First-principles data

Crystal, Case, Theory, Remark, ¹H isotropic hyperfine coupling constant [MHz], Principal ¹H hyperfine coupling constant of least magnitude [MHz], Intermediate-magnitude principal value of the ¹H hyperfine tensor [MHz], Largest-magnitude eigenvalue of the ¹H hyperfine matrix [MHz]
amorphous oxide with a metal composition of In:Ga:Zn = 10:1:1, "H atom (neighbours Ga at 1.64 Å (which has 4 O), In at 2.16 Å (5 O); nearest O at 2.61 and 2.66 Å) at an O vacancy holding one H (charge 0; as H on metal; the missing O was bonded to 3 In and 1 Ga; nearest metals Ga at 1.8 Å, In at 2.3 Å, In at 2.5 Å, In at 2.8 Å and In at 3.5 Å)", r2SCAN, not checked against measurements; a learned potential made the glass; it may ionize in a larger cell; this form is never the stable one in HSE06, 24.5, 21.9, 22.7, 29.0
low-density amorphous InGaZnO4 (4.75 g/cm³), "H atom (neighbours In at 1.76 Å (which has 3 O), In at 2.37 Å (4 O); nearest O at 2.40 and 2.79 Å) at an O vacancy holding one H (charge 0; as H on metal; the missing O was bonded to 3 In; nearest metals In at 2.2 Å, In at 2.3 Å, In at 2.4 Å, Zn at 3.2 Å and In at 3.7 Å)", HSE06 on r2SCAN geometries, not checked against measurements; a learned potential made the glass; it may ionize in a larger cell; this form is never the stable one in HSE06, 12.7, 10.5, 11.8, 15.9
amorphous In-Ga mixed oxide with a molar In-to-Ga ratio of 1:2, "H atom (neighbours In at 1.79 Å (which has 4 O), In at 2.27 Å (5 O); nearest O at 2.29 and 2.72 Å) at an O vacancy holding one H (charge 0; as H on metal; the missing O was bonded to 4 In; nearest metals In at 2.0 Å, In at 2.3 Å, In at 2.4 Å, Ga at 3.4 Å and Ga at 3.6 Å)", r2SCAN, not checked against measurements; a learned potential made the glass; it may ionize in a larger cell; this form is never the stable one in HSE06, 25.8, 25.3, 25.4, 26.6
amorphous oxide with a metal composition of In:Ga:Zn = 1:3:2, "H atom (neighbours In at 1.73 Å (which has 5 O), In at 2.03 Å (5 O), Ga at 2.16 Å (5 O); nearest O at 2.41 and 2.46 Å) at an O vacancy with one H 4.2 Å away (charge 0; as H on metal; the missing O was bonded to 2 In and 1 Ga; the metals nearest to the vacant site are Ga at 1.9 Å, Zn at 1.9 Å, Zn at 2.3 Å, In at 3.1 Å and Ga at 3.8 Å)", r2SCAN, not checked against measurements; a learned potential made the glass; this form is never the stable one in HSE06, 6.8, 6.0, 6.1, 8.3